Calculated properties

GaBPAs [Pmm2] by TASK => harmonic mean of the directional hole effective masses 0.211 m₀
Ga₃NbZr₄ [I4/mmm, #139] by PET-OMat-S (machine-learned potential) => ΔHf -0.41 eV atom⁻¹
Mg₃Ir₄Fe [P4/mmm, #123] by r2SCAN+SOC => density of states within about 0.2 eV of the Fermi energy 0.646 states/eV per atom, largest single-site spin moment (m_max) 3.262 μB, maximum absolute m_orb over all atomic sites 0.110 μB
CuKF₆ [R3̄, #148] by MS1 => ΔHf -1.44 eV atom⁻¹